At the SevenNet-l3i5 (machine-learned potential) level, Zr₂YNaO₆ (Pmm2, no. 25) shows an atomic volume of 15.4 Å³ per atom.
At the DFT-LDA level, AlLa₅O₉ (P3m1, no. 156) shows a calculated E_gap of 2.48 eV.
At the DFT-LDA level, delta1-MoN (+2.4% biaxial (0001) strain at constant perpendicular cell length) (remark: without LO-TO splitting) shows a highest-frequency Γ mode without LO–TO splitting of 490 1/cm.
At the GGA-PBEsol level, Al₂Co₉Pt (P3̄m1, no. 164) (2.5 GPa) shows a net spin moment of 1.08 Bohr magnetons per atom.
At the TPSS level, hexagonal BN (-0.5% (0001) biaxial strain) (remark: doubtful) shows a reciprocal of the direction-averaged inverse hole effective mass of 1.150 m_e.
According to GGA-PBEsol, Pb3PSb (Pmm2) has an electronic density of states near the Fermi level (within about 0.2 eV) of 0.330 states/eV per atom.
At the r²SCAN level, InNb₂C MAX phase (+1.5% (112̄0) biaxial strain) shows an atomic volume of 16.2 Å³ per atom.
Experimentally, S (Fddd) has a band gap of 2.5 eV. According to r²SCAN+D3(BJ), S (P3₂21, no. 154) has a calculated E_gap of 2.23 eV.